Crystal & Space group & Case & Functional & Remark & Result \\
\hline
H-terminated Si(100)-(2×1) (one H per dimer atom) & - & C atom (in C5H3F6O2; bonded to 3 F and C; one of 2 alike) of reacted hexafluoroacetylacetone (enol) (turned into C5H3F6O2 (with H from the slab, on Si)), at a coverage of 0.85/nm² & r2SCAN ΔSCF on r2SCAN+rVV10 geometries & not checked against measurements; other products may be lower & core-level C 1s binding-energy shift (relative to C bonded to 3 F and C in gaseous Hhfac, a mean over 2 such atoms) -1.92 eV; initial-state part of the C 1s shift (relative to C bonded to 3 F and C in gaseous Hhfac, a mean over 2 such atoms) -0.93 eV; final-state (screening) part of the C 1s shift (relative to C bonded to 3 F and C in gaseous Hhfac, a mean over 2 such atoms) -0.99 eV \\
amorphous InGaO_x (In/Ga = 1/2) & - & In atom (bonded to 5 O; 2.50 Å from the defect) at interstitial H (charge -1; as H on metal; nearest metals Ga at 1.6 Å, In at 2.5 Å, Ga at 2.7 Å, Ga at 2.8 Å and In at 3.5 Å) & r²SCAN & such values missed their lab check, which had only other elements; a learned potential made the glass; usually not the lowest form at this charge; includes a lasting rearrangement of the glass & quadrupole coupling C_Q of ¹¹⁵In 263 MHz; field-gradient asymmetry η 0.36 \\
formation of Ni(CH$_2$CHCH$_2$)(CH$_2$CHCH)* and H* from Ni(CH$_2$CHCH$_2$)$_2$* on the Al/Ni-terminated NiAl(110) slab at an initial coverage of 22.4 Ni* per nm² & - & periodic surface cell of 0.94 square nanometres & harmonic transition-state theory on rev-vdW-DF2 & this method missed its lab check on clean surfaces' barriers; the surface itself rearranges; may be too fast, as any rise to the separated fragments isn't counted & log10 of the reaction probability per collision from the gas (300 °C) 0.0 \\
amorphous HfO$_2$ surface with an F coverage of 6.7 nm⁻² & - & ligand transfer F* + SiCl(CH3)3 → Cl* + SiF(CH3)3, which hands Cl to a top Hf atom (originally bonded to 5 F and 1 O), in-plane supercell area: 1.19 nm2 & RPBE//r2SCAN+rVV10 & r2SCAN+rVV10 missed its lab check on barriers; a more strongly bound state lies off this path; one patch of a glass that a learned potential made; the barrier may be largely the molecule's release from another site; the surface is metastable, as it has a lower form & overall barrier (largest rise from any state to a later one, desorption included) 1.01 eV \\
the gas-phase reaction WCl5 + cyclo[OSiH2OSiH2OSiH2OSiH2] → W(OSiH2OSiH2OSiH2OSiH2Cl)Cl4 & - & second reactant: a molecular model of a siloxane ring of four Si; surface modeled: silica & r2SCAN-D4//ωB97X-D3(BJ) (ωB97X-V for some structures) & not checked against measurements; strong spin-orbit coupling is left out & activation enthalpy at 298 K (from separated reactants, doublet path) 30.1 kJ/mol \\
H-terminated Ge(100)-(2×1) with one H per dimer atom & - & reaction Ge-H* + Si2Cl6 → Ge-Si(SiCl3)Cl2* + HCl (ligand exchange on a hydrogen-ended surface; SiCl3 = trichlorosilyl), 1.28 nm² simulation cell & transition-state theory on ωB97M-V//r2SCAN+rVV10 & not checked against measurements & log10 of the rate of crossing the barrier in s⁻¹ (from the gas at 1 Torr, per free site, 100 °C) -16.5; log10 of the rate of crossing the barrier in s⁻¹ (from the gas at 1 Torr, per free site, 200 °C) -12.8; log10 of the rate of crossing the barrier in s⁻¹ (from the gas at 1 Torr, per free site, 300 °C) -10.4; log10 of the rate of crossing the barrier in s⁻¹ (from the gas at 1 Torr, per free site, 400 °C) -8.6; log10 of the rate constant of crossing the barrier in s⁻¹ (from the adsorbed state, 100 °C) -12.0; log10 of the rate constant of crossing the barrier in s⁻¹ (from the adsorbed state, 200 °C) -6.6 \\
bare (0001) surface of α-Al$_2$O$_3$ & - & reaction BCl3 → BCl2* + Cl* (dissociative adsorption), 1.37 nm² simulation cell & r2SCAN+rVV10 & - & zero-point correction to the activation barrier (from the adsorbed state) -0.01 eV; zero-point correction to the transition-state energy (relative to the separated reactants) 0.00 eV; zero-point correction to the adsorption energy before reaction 0.02 eV \\
the reaction CH3* → CH2* + H* on Rh(100) & - & - & RPBE//rev-vdW-DF2 & - & activation barrier from the adsorbed reactant 0.38 eV \\
hexagonal La2O3 & P-3m1 & Fe on La's site, charge +2, spin 7/2, about Cs symmetry, nucleus: La with 8 O at 2.35 to 2.85 Å, 4.2 Å from the atom with the most spin & r2SCAN on HSE06 geometries & hardly checked against measurements for such a metal; the isotropic part lacks core polarization & isotropic ¹³⁹La hyperfine coupling a -3.51 MHz; axial ¹³⁹La hyperfine coupling b (A∥ = a + 2b) -0.10 MHz \\
free-standing (011) slab of polar orthorhombic (Pca21) Hf$_{0.5}$Zr$_{0.5}$O$_2$ with 8 cation layers & - & polar c axis, alternating Hf and Zr planes, under +1.5% biaxial strain, clean surfaces & HSE06 on r2SCAN+rVV10 geometries & not checked against measurements; includes the effect of the field from its faces' net charge; it may have no barrier to the lower form; only metastable & excess energy per surface area (mean of both faces, relative to the equally strained crystal) 1.720 J/m²; energy relative to the bulk monoclinic (P21/c) phase without strain 601.2 meV per cation \\
amorphous In-Ga-Zn oxide (In:Ga:Zn = 1:3:6) & - & Zn atom (bonded to 4 O; 2.00 Å from the defect) at an O vacancy (charge +2; the missing O was bonded to 1 In and 3 Zn; nearest metals Zn at 2.0 Å, Zn at 2.0 Å, In at 2.4 Å, Zn at 2.5 Å and Zn at 2.9 Å) & r²SCAN & such values missed their lab check; a learned potential made the glass & quadrupole coupling C_Q of ⁶⁷Zn -20.1 MHz; field-gradient asymmetry η 0.83 \\
gas-phase reaction MoO2(acac)2 + SiH(NH2)3 → MoH(O)2(acac) + Si(NH2)3(OC(CH3)(CHC(O)(CH3))) & - & second reactant: a molecular model of a hydride on nitride; surface modeled: silicon nitride; acac: acetylacetonate & PBE0-D3(BJ)//ωB97X-D3(BJ) & not checked against measurements & reaction enthalpy at 298 K 43.2 kJ/mol \\
bare rutile TiO2(110) & - & etch step *OH + *OH → *O + H2O(g) (H2O forming from OH and a neighbouring OH; once the site has reacted with 2 HCl), 1.15 nm² cell & HSE06-D3(BJ)//r2SCAN+rVV10 & not checked against measurements; a better way to the gas may need less; sensitive to the slab's thickness; the initial surface may have a lower form & overall barrier (largest rise from any state to a later one, desorption included) 2.23 eV \\
the reaction Pt(CH2CHCH2)2* → Pt(CH2CHCH2)(CH2CHCH)* + H* on Si-terminated PtSi(011) (axes b < a < c) precovered with 3.8 CH2CHCH2 per nm² & - & 1.58 nm² cell & harmonic transition-state theory on rev-vdW-DF2 & this method missed its lab check on clean surfaces' barriers; the layer rearranges into a higher form than its reference, and a lower one may exist; may be too fast, as any rise to the separated fragments isn't counted & log10 of the forward rate constant in s⁻¹ (200 °C) -3.5; log10 of the forward rate constant in s⁻¹ (300 °C) -0.6; log10 of the forward rate constant in s⁻¹ (400 °C) 1.5 \\
h-boron nitride & - & complex formed by a substitutional Be impurity at the B site and a substitutional C impurity at the N site, at the measured lattice, charge 0, spin 1, about C2v symmetry, nucleus: B with 2 N at 1.42 to 1.44 Å and 1 C at 1.50 Å, 1.5 Å from the atom with the most spin, mean of 2 alike & HSE06 & the ground state is unsure; in a test radical the isotropic part was over 25% off the all-electron value & isotropic ¹¹B hyperfine coupling a -9.68 MHz; axial ¹¹B hyperfine coupling b (A∥ = a + 2b) 3.49 MHz \\
disilicon dinitride oxide & - & O primary knock-on atom (PKA), sinoite phase, lattice parameters c < b < a, knock-on atom bound to 2 Si, supercell of 200 atoms at 0 K, launched with 22.6 eV in the [-0.39 1 -0.21] direction, 48° from head-on toward a bonded neighbour, N atom 2.6 Å ahead and 0.6 Å off the launch line, single run & r2SCAN molecular dynamics & - & kinetic energy of the struck atom (at 312.36 fs) 0.00 eV \\
non-crystalline InGaZnO$_4$ with OH, rearranged, then with added HF at an areal density of 6.9 nm⁻² & - & recoil ejection of GaF2 from the surface, 11.92 eV of recoil energy imparted along the outward normal to the entire GaF$_2$ moiety, attached via 2 Ga–O bonds with its Ga lying 1.08 Å beneath the topmost atom, 1.16 nm² simulation cell, 0 K, single run & r2SCAN molecular dynamics & a learned potential made the glass & rise of the GaF2 (at 151.3 fs) 3.51 Å \\
(0001) face of beta-Si$_3$N$_4$ carrying 6.0 NH$_2$ sites and 6.0 NH sites per nm² & - & band of the antisymmetric Si-N stretch of NH bonded to two Si (mixed with the bend of NH bonded to two Si; 9 modes per cell), slab model with a cell area of 1.5 nm² & rev-vdW-DF2 & not checked against measurements & infrared intensity (per cell, field normal to the surface) 31 km/mol \\
HfO2/SiO2 on Si(110) & - & Si dangling bond (backed by three Si, a centre of the Pb family) with added H near the interface, 0.6 Å into the Si from interface 4, the lower (110) face of Si against SiO2 & HSE06 & one site in one model; a lower structure may be missing; this method missed its lab check & binding energy (positive if bound) relative to a free H atom (charge 0 before and after) 3.43 eV; binding energy (positive if bound) relative to a free H atom (Fermi level at the VBM of Si) 3.43 eV; binding energy (positive if bound) relative to a free H atom (Fermi level at mid-gap of Si) 3.43 eV; binding energy (positive if bound) relative to a free H atom (Fermi level at the CBM of Si) 3.20 eV \\
wurtzite AlN & P63mc & Mg on Al's site next to Si on Al's site, charge +1, spin 1/2, about C1 symmetry, nucleus: N with 4 Al at 1.89 to 1.90 Å, 2.91 Å from the atom with the most spin & PBEsol on HSE06 geometries & - & isotropic ¹⁴N hyperfine coupling a 1.45 MHz; axial ¹⁴N hyperfine coupling b (A∥ = a + 2b) 3.12 MHz; quadrupole coupling eQVzz/h of ¹⁴N 0.38 MHz; net spin on the atom (in its Voronoi cell) 0.060 electrons \\
amorphous In-Zn oxide (In:Zn = 1:2) & - & O atom (neighbours Zn at 2.00 Å (which has 3 O), In at 2.11 Å (6 O), In at 2.20 Å (6 O), Zn at 2.38 Å (4 O); 2.7 Å from the defect) at an O vacancy holding two H (charge 0; as two H on metals; the missing O was bonded to 2 In and 2 Zn; nearest metals In at 2.1 Å, Zn at 2.2 Å, Zn at 2.4 Å, In at 2.8 Å and Zn at 3.0 Å) & LAK ΔSCF on r2SCAN geometries & not checked against measurements; a learned potential made the glass; includes a lasting rearrangement of the glass & core-level O 1s binding-energy shift (relative to its element's mean in the defect-free film) -0.35 eV \\
the gas-phase ion-pair formation e⁻ + WCl5(OH) → WCl4(OH)⁺ + Cl⁻ + e⁻ & - & - & CCSD(T)//ωB97X-D3(BJ) & not checked against measurements; some of this molecule's thresholds have a large triples correction & thermochemical threshold energy at 0 K 6.91 eV \\
molybdenum phosphide & P-6m2 & Bi diffusion via vacancies, substitutional on the Mo site, paired with a Mo vacancy, chemical potentials limited by the elemental phases or spontaneous vacancy formation, competing compounds neglected & r²SCAN & this method missed its lab check; a structure wasn't relaxed in its final electronic state; a saddle isn't fully relaxed; an upper bound; diffusion in real samples may be far faster & activation energy of diffusion with equilibrium vacancies (Mo-rich) 5.73 eV; activation energy of diffusion with equilibrium vacancies (P-rich) 4.32 eV \\
α-cristobalite SiO2(101) with 4.9 single silanols per nm² & - & O atom (in C5H5MgO3; bonded to 2 O) of the adsorbed product of the step O-Mg(C5H5)* + O3 → O-Mg(C5H5O3)* (earlier: MgCp2 binds at O-H and loses Cp as CpH), coverage 0.61 per nm² & HSE06 ΔSCF on r2SCAN+rVV10 geometries & not checked against measurements; the product may have lower forms; less sure, as electrons probably drifted into a level that the hole pulls down & core-level O 1s binding-energy shift (relative to O bonded to 2 O in gaseous O3) -7.88 eV \\